First-principles data

magnesium tetraboride in Pnma by r2SCAN → distance to the next valence band 1.91 eV
aluminum trihydride in Cmcm by r2SCAN → distance to the next valence band 0.18 eV
Cs₂Mg₃F₈ in C2/m by r2SCAN → distance to the next valence band 0.04 eV
RbNa₂Sn₂Cl₇ in Imm2 by r2SCAN+rVV10 → distance to the next valence band 0.36 eV
Sn₃Te₂I₂ in C2/m by r2SCAN+rVV10 → distance to the next valence band 0.61 eV
yttrium zirconate in Fd3̄m by r2SCAN → distance to the next valence band 0.00 eV
MgZrPd2Sb2 in I-42d by r2SCAN → distance to the next valence band 0.13 eV
Fr2SnAs2S6 in P-3m1 by r2SCAN+rVV10 → distance to the next valence band 0.29 eV
potassium scandium double molybdate in P3̄m1 by r2SCAN → distance to the next valence band 0.01 eV
C₄H₅NO₃ in P2₁2₁2₁ by r2SCAN+rVV10 → distance to the next valence band 0.00 eV
monobasic potassium phosphate in P2/c by r2SCAN → distance to the next valence band 0.00 eV
C₁₀H₄O₂S₄ in P1̄ by r2SCAN+rVV10 → distance to the next valence band 0.32 eV
NaMgInBr6 in P-31c by r2SCAN+rVV10 → distance to the next valence band 0.00 eV
InAl₂Sb₃ in Cc by r2SCAN+rVV10 → distance to the next valence band 0.00 eV
CsLi₂(SH)₃ in P2₁/m by r2SCAN → distance to the next valence band 0.00 eV
RbTl₂SbO₄ in Cm by r2SCAN → distance to the next valence band 0.53 eV